Computed values

Formula  Space group  Functional  Remark  Result
Al1 Br6 La1  #225  GW (G0W0 from HSE06)  -  calculated bandgap 5.26 eV
Cu1 I1 O6 Sr1  #149  optB88-vdW+U  -  net magnetic moment μ 0.22 Bohr magnetons per atom
Ba1 Li1 N1  #62  r²SCAN  doubtful: two programs disagree under PBEsol  average volume per atom 18.5 Å3/atom
VRh2  Cmcm  r²SCAN+rVV10  -  E_f -0.36 eV/atom
As1 Ga3 S2  #71  MS-PBEl  -  average volume per atom 18.3 Å3/atom
Mg2 O8 P2 Sr1  #147  GGA-PBEsol  -  E_f -2.81 eV/atom
AlHfBi  P4/nmm  r²SCAN  -  E_f -0.16 eV/atom
Al1 As1 Se1 Zn1  #160  DD-RSH-CAM  -  calculated bandgap 2.73 eV
ScZn3GaO6  R3m  GGA-PBEsol  -  ε(0) 13.3
Ca1 Ge2 Ni2  #139  r²SCAN  -  ρab (phonon-limited, 300 K) 19.43 μΩ-cm; phonon resistivity ρph parallel to c at T = 300 K 16.75 μΩ-cm; electron-phonon coupling strength λ 0.436; electronic mean free path ℓ at 300 K 5.953 nm
Ge2 In1 O7 Y1  #5  GW (G0W0 from HSE06)  -  calculated bandgap 5.71 eV
CaZrPt2Al  I-4m2  GGA-PBEsol  -  bulk elastic modulus 114 GPa